Simulation summary

* WRu2N3 in P-6m2: PET-OMat-S (machine-learned potential) volume 11 Å³/atom
* Nb₂TaZrN₄ in P3m1, #156: DFT (LDA) (remark: doubtful: it includes the strain energy of another functional's geometry) formation energy -1.9 eV/atom
* NbCuNa₂O₄ in P6̄m2, #187, at p = 6 GPa: DFT-PBE change in volume -8.851 %
* Ta2O5 in Cmmm: DFT-PBEsol (remark: without LO-TO splitting) highest zone-center phonon 855 cm-1